Computed values

| crystal | space group | method | remark | result |
|---|---|---|---|---|
| CoNi8 | I4/mmm | r2SCAN | - | bulk modulus 223 GPa |
| Fe7Ge3S13 | Cc | HSE06 | - | theoretical least direct gap 2.22 eV |
| Mg2W3O8 | P213 | r2SCAN | - | lattice thermal conductivity in its best direction at 300 K by the Boltzmann equation in r2SCAN 8.35 W/(m K) |
| WGaSi | P4/nmm | r2SCAN | - | density 10.86 g/cm³; energy above competing phases 132 meV/atom; cohesive energy 5.22 eV/atom; states at Fermi level 0.58 per eV per atom |
| W5Al3 | P4/mmm | Meep, on r²SCAN | - | wire-grid extinction ratio at 248 nm 33.6 dB; wire-grid transmittance at 248 nm 48 % |
| TiMo2(10-12) slab | P-3m1 | r²SCAN+rVV10 | - | surface energy 3.18 J/m2 |
| 1T-MoS2(10-12) slab | - | r²SCAN+rVV10 | perhaps lowered by a distortion | surface energy 0.31 J/m2 |
| BiSbTe3(100) slab | C2/m | r²SCAN+rVV10 | - | ionization energy 5.30 eV |